Computed values

transition-state theory on optB88-vdW//r2SCAN+rVV10 run on TiN(111), with a full layer of F in the places of the next N, butanethiol adsorbed, 0.93 nm² cell (remark: not checked against measurements) finished: log10 of the molecular desorption rate constant in s⁻¹ at 150 °C = 11.3, log10 of the molecular desorption rate constant in s⁻¹ at 250 °C = 12.3, log10 of the molecular desorption rate constant in s⁻¹ at 350 °C = 13.0
r2SCAN meta-GGA run on Cu at the symmetric [11̄00] tilt grain boundary with (112̄1) boundary plane in hcp Ru, on a Ru site at a distance of 3.2 Å from the grain boundary plane, 1 solute atom per 0.84 nm² of boundary (remark: this method missed its lab check) finished: segregation energy ΔE_seg from a bulk Ru substitutional site (negative if bound) = -0.16 eV
rev-vdW-DF2//r2SCAN+rVV10 run on initially bare Cu(111), after adsorbing 9.1 F per nm², removal of one surface atom as CuF(g), 0.66 nm² cell (remark: not checked against measurements; an upper bound) finished: ΔE_rem (minimum over sites found, any ligands supplied by the surface) = 3.18 eV
rev-vdW-DF2 run on Zn(Me-amd) adsorbed on Rh(111), Me-amd: N,N'-dimethylacetamidinate finished: shortest Zn–Rh bond length between adsorbate and surface = 2.47 Å, shortest N–Rh bond length between adsorbate and surface = 2.06 Å, longest carbon-nitrogen bond length in the adsorbate = 1.47 Å, C–C bond length in the adsorbate = 1.51 Å, r(Zn–N) within the adsorbate = 2.18 Å
r2SCAN+rVV10 run on sp²-bonded amorphous BN, one H2 molecule, lowest-energy site in one cell, centered 2.88 Å from the nearest atom of the pristine glass, shortest contact H–N 2.68 Å (remark: not checked against measurements; the glass is a bond-switching model; for the intact gas, which may also react with the glass) finished: solution energy (relative to the free gas, negative if bound) = -0.13 eV, zero-point energy (ZPE) contribution to the energy of solution = 0.09 eV
HSE06 ΔSCF on r2SCAN+rVV10 geometries run on bare, unpassivated (1̄11) surface of the monoclinic polymorph of ZrO₂, surface O atom (bonded to 2 Zr, and to Si of the adsorbate; 0.1 Å above the adsorbate-free surface's top heavy atom) beside reacted SiHCl3 (split into Cl2HSi (on O and Zr) and Cl (on Zr)), θ = 0.75 nm⁻² (remark: its lab check passed, but had no case like this; other products may be lower) finished: O 1s core-level binding energy (CLBE, from the surface's pre-adsorption vacuum level, aligned to one measured peak) = 536.69 eV, ΔE_B(O 1s) relative to the substrate line = 1.52 eV
optB86b-vdW on r2SCAN geometries run on orthorhombic titanium disilicide (TiSi₂) [Fddd], Nb dissolved, chemical potentials bounded by the elemental phases or spontaneous vacancy formation, competing compounds not considered (remark: not checked against measurements; a lower, disordered structure isn't counted; this route is in doubt) finished: equilibrium E_a for interstitial diffusion from the ground-state site, Ti-rich = 4.14 eV, equilibrium E_a for interstitial diffusion from the ground-state site, Si-rich = 5.79 eV
transition-state theory on r2SCAN+rVV10 run on amorphous Si₃N₄ with surface densities of 4.3 NH₂ and 4.3 NH per nm², reaction N-H* + WF6 → N-WF5* + HF at a full inhibitor layer of acetic acid (bound by AcOH + NH2* → C2H3O2* + NH3; 4.3 per nm²), less one molecule per cell,, supercell area 1.16 nm², p_gas = 10 Pa (remark: not checked against measurements; its edge-sharing tetrahedra may be unusually reactive; one patch of a glass that a learned potential made; the slab has a lower form; with estimated vibrations) finished: log10(r_net / s⁻¹) per site at 250 °C, competing reactions neglected = -4.1, log10(r_net / s⁻¹) per site at 400 °C, competing reactions neglected = -3.2, log10(r_net / s⁻¹) per site at 550 °C, competing reactions neglected = -2.6
PBEsol ΔSCF on HSE06 geometries run on Si₄O₅N₂-on-silicon system with (001) substrate orientation, O atom (bonded to 2 Si at 1.59 to 1.76 Å with an angle of 162°; 2.2 Å from the defect's centre; 2.5 Å into the amorphous Si4O5N2 from the interface) at interstitial H (charge -1; 4.2 Å into the amorphous Si4O5N2 from the interface) in a stack (remark: atoms' shifts narrowly missed their lab check; one small model of the interface) finished: ΔE_B(O 1s) relative to the same atom in the defect-free system = -1.81 eV, initial-state contribution to the O 1s core-level shift relative to the same atom without the defect = -1.72 eV, final-state relaxation contribution to the O 1s BE shift vs. the same atom with no defect = -0.09 eV
r2SCAN+rVV10//rev-vdW-DF2 run on σ-AlTa₂ (remark: not checked against measurements) finished: Gibbs formation energy at 200 °C, harmonic phonons = -0.271 eV per atom, Gibbs formation energy at 300 °C, harmonic phonons = -0.266 eV per atom, Gibbs formation energy at 400 °C, harmonic phonons = -0.261 eV per atom
PBEsol on r2SCAN geometries run on Ga_i in amorphous AlN, Fermi level in the centre of the gap (remark: not checked against measurements; a learned potential made the glass) finished: equilibrium charge state = 1 e
ωB97M-V//ωB97X-D3(BJ) run on the gas-phase dissociation SiHCl2I⁺ → SiCl2I⁺ + H (remark: not checked against measurements) finished: dissociation energy at 0 K = 1.64 eV
ωB97M-V//ωB97X-D3(BJ) run on reaction SiF₃(OCH₂CF₃)⁺(g) → SiF₃⁺(g) + OCH₂CF₃(g) (remark: not checked against measurements) finished: dissociation energy at 0 K = 3.06 eV
r2SCAN meta-GGA run on theta-CuAl2 [I4/mcm] (remark: not checked against measurements) finished: electron-phonon coupling constant λ = 0.405, electron–phonon transport coupling parameter λ_tr for current along a = 0.371, transport electron-phonon coupling constant λ_tr along c = 0.404, logarithmically averaged phonon energy ħω_log = 21.2 meV
scalar-relativistic MP2 run on neutral Tc atom interacting with a neutral Pd atom in vacuum, lowest-lying state found, central collision (b = 0), energy in the centre-of-mass frame (remark: not checked against measurements) finished: r_min(E = 30 eV) = 1.372 Å, r_min(E = 100 eV) = 1.134 Å, r_min(E = 300 eV) = 0.915 Å, r_min(E = 1000 eV) = 0.691 Å, r_min(E = 3000 eV) = 0.4912 Å
ωB97M-V/C-PCM//B3LYP-D4 run on etch reaction of Si(SiH₃)₂(OH)-SiH₃ with HF + HCl (silicon cluster model, Si-Si bond breaking, aqueous), direct mechanism without adduct formation, not the lowest-energy route found, 3 extra explicit waters, 1 mol L⁻¹ pre-associated etchant (remark: this method missed its lab check) finished: activation free energy at 25 °C (largest rise from the reactants or any earlier minimum) = 140.8 kJ/mol
HSE06 on r2SCAN geometries run on amorphous InGaO_x (In/Ga = 3/1), O atom (neighbours In at 2.03 Å (which has 6 O), In at 2.06 Å (4 O), In at 2.39 Å (6 O), In at 2.42 Å (6 O); 2.51 Å from the defect) at an O vacancy holding two H (charge 0; as two H on metals; the missing O was bonded to 3 In; nearest metals In at 1.9 Å, In at 2.1 Å, In at 2.1 Å, In at 3.7 Å and In at 3.7 Å) (remark: such values missed their lab check; a learned potential made the glass) finished: ¹⁷O quadrupole coupling constant (C_Q) = 2.98 MHz, quadrupolar asymmetry parameter η_Q = 0.85
PBEsol + transition-state theory with r2SCAN vibrations run on tetragonal vanadium trialuminide (Al₃V) [I4/mmm], tetragonal D0_22, V excess of 0.2 at.% (remark: the same calculation in r2SCAN missed its lab check on diffusion in compounds; a lower path may exist) finished: activation energy for net-transport (non-tracer) diffusion of Al along the c axis at 300 °C = 2.60 eV, log10 D_Al (cm²/s) at 100 °C, ∥ c, net transport, not tracer = -36.6, log10 D_Al (cm²/s) at 300 °C, ∥ c, net transport, not tracer = -24.3, log10 D_Al (cm²/s) at 400 °C, ∥ c, net transport, not tracer = -20.9
DD-RSH-CAM run on tetragonal BTO, interstitial phosphorus (remark: the perfect host is probably unstable at 0 K; a lower state may be missing; this method missed its lab check) finished: (+3/−1) level relative to the valence band maximum = 3.95 eV, (+3/−1) level's depth below the conduction band minimum = 0.41 eV
optB88-vdW//rev-vdW-DF2 run on Mo(N(CH3)2)(NH) adsorbed on Mo/N-terminated β-Mo2N(001) (remark: the same calculation in rev-vdW-DF2 missed its lab check) finished: formation energy relative to Mo(s), CH₄(g), NH₃(g) and H₂(g) = 0.54 eV
optB88-vdW//rev-vdW-DF2 run on breakdown of CCCC already adsorbed on molybdenum (321) into CCC* and adsorbed C (remark: not checked against measurements) finished: reaction energy for separately adsorbed reactants and products = -0.28 eV
r2SCAN meta-GGA run on amorphous In-Ga-Zn oxide (In:Ga:Zn = 2:1:1), O atom (bonded to 1 Ga and 3 Zn at 1.88 to 2.09 Å), defect-free, quenched sample 3 (remark: such values missed their lab check; a learned potential made the glass) finished: ¹⁷O quadrupole coupling constant (C_Q) = 3.71 MHz, quadrupolar asymmetry parameter η_Q = 0.21
r2SCAN meta-GGA run on glassy Ga₂O₃, Ga atom (bonded to 5 O; to 4 O without the defect; 3.90 Å from the defect) at an O vacancy (charge 0; the missing O was bonded to 3 Ga; nearest metals Ga at 1.6 Å, Ga at 1.6 Å, Ga at 1.9 Å, Ga at 3.4 Å and Ga at 3.5 Å) (remark: such values missed their lab check; a learned potential made the glass; the sign means little, as η is near 1) finished: ⁷¹Ga quadrupole coupling constant (C_Q) = 20.5 MHz, quadrupolar asymmetry parameter η_Q = 0.95
r2SCAN meta-GGA run on one added water molecule (whole or as two hydroxyls) in amorphous In-Zn oxide (In:Zn = 1:3), charge 0, as two hydroxyls, with O bonded to Zn at 1.95 Å, In at 2.12 Å, and O bonded to Zn at 1.94 Å, Zn at 2.03 Å, In at 2.24 Å (remark: a learned potential made the glass) finished: highest harmonic vibrational frequency of the defect atoms (host fixed) = 3173 cm^-1, average Bader effective charge of the O in question = -1.30 e